Calculated properties

When the (110) surface of Cu2CdGeTeSe3 (Cm) (ending in half a plane of Cd over Se, from the bulk band edges) is calculated with HSE06, the electron affinity is 4.7 eV. When CaMgGe(100) (Pnma, No. 62) (outermost layer Ca, subsurface Mg, from the bulk band edges) is calculated with r²SCAN, the electron affinity is 1.9 eV. When DyAl3Cl12(10-12) (P3_112, No. 151) (outermost layer Cl, subsurface Cl and 2 Cl, from the bulk band edges) is calculated with r2SCAN+rVV10 (remark: 4f levels left out), the electron affinity is 3.5 eV. We ran HSE06 on the (010) surface of Sr2RhSbO6 (P21/c) (ending in 2 O over Sr, from the bulk band edges) and found that its electron affinity is 4.1 eV. When ordered MgSe0.8S0.2(001) (Immm, No. 71) (outermost layer half a plane of MgSe, subsurface Se, from the bulk band edges) is calculated with HSE06, the electron affinity is 2.9 eV. We ran r2SCAN+rVV10 on C6H6CuN5(010) (Pmmn, No. 59) (outermost layer 2 H (out of NH2), subsurface C, H, C, N (out of NH2), CuC2N3, NH2, C, C, H, H, C, C and NH2, from the bulk band edges) and found that its electron affinity is -0.1 eV. We ran r²SCAN on tetragonal scheelite bismuth orthovanadate(001) (outermost layer 2 O, subsurface BiV, from the bulk band edges) and found that its electron affinity is 5.0 eV. When the (001) surface of RbEr2Cu3S5 (Cmcm) (ending in RbCuS over S, from the bulk band edges) is calculated with HSE06 (remark: 4f levels left out), the electron affinity is 2.0 eV. We ran r2SCAN+rVV10 on C16H20Cl2FeMnN6O2(01-2) (P-1, No. 2) (outermost layer HN, subsurface half a plane of H, CH and C3H, from the bulk band edges) and found that its electron affinity is 2.8 eV. When GeAs2O7(110) (P-1, No. 2) (outermost layer half a plane of O, subsurface As, from the bulk band edges) is calculated with HSE06, the electron affinity is 6.1 eV. We ran HSE06 on Sr2BN2F(100) (Pnma, No. 62) (outermost layer Sr, subsurface F, from the bulk band edges) and found that its electron affinity is -0.3 eV. When Sr3EuRhO6(10-11) (R-3c, No. 167) (outermost layer O, subsurface SrEu, from the bulk band edges) is calculated with r²SCAN, the electron affinity is 2.3 eV.